amorphous In-Ga-Zn-O (In:Ga:Zn = 5:1:3), O atom (bonded to 3 In; to 3 In and 1 Zn without the defect; 1.38 Å from the defect) at interstitial H (charge -1; as a hydroxyl; nearest metals Zn at 2.4 Å, Ga at 2.5 Å, In at 2.6 Å, In at 2.7 Å and In at 2.8 Å) by HSE06 on r2SCAN geometries (remark: such values missed their lab check; a learned potential made the glass; metals trap two of the electrons, and in HSE06 such forms are almost never as stable as charge +1) => electric quadrupole coupling constant C_Q of the O-17 nucleus -2.59 MHz